| Compound | Space group | Functional | Remark | Result |
|---|---|---|---|---|
| Fe16NaGe7O32 | #160 | r2SCAN+U | - | maximum atomic magnetic moment μ_max 3.80 μB; μ_0M_s 0.00 T; min(E_non-FM) − EFM -19 meV per magnetic atom |
| cesium lithium barium arsenide CsLi2Ba4As3 | #164 | r2SCAN+rVV10 | the magnetic order is undecided | maximum atomic magnetic moment μ_max 0.12 μB; μ_0M_s 0.03 T; magnitude of the spin polarisation of the Fermi-level density of states 44 % |